When a surface Mo atom (bonded to H and 10 Mo, and to C of the adsorbate; level with the adsorbate-free surface's top heavy atom; one of 2 alike) beside reacted EtI (split into C2H5 (on Mo) and I (on Mo)) on clean Mo(110) (surface coverage 0.89 nm⁻²) is calculated with r2SCAN ΔSCF on r2SCAN+rVV10 geometries (remark: its lab check passed, but had no case like this; other products may be lower), the binding energy Eb of the molybdenum 3d5/2 level with respect to the Fermi energy after calibration to one experimental line is 227.70 eV, the Mo 3d5/2 binding energy shift relative to the substrate peak is -0.20 eV, the initial-state contribution to the substrate-referenced molybdenum 3d5/2 binding-energy shift is -0.10 eV and the core-hole screening contribution to the Mo 3d5/2 BE shift relative to the substrate signal is -0.10 eV.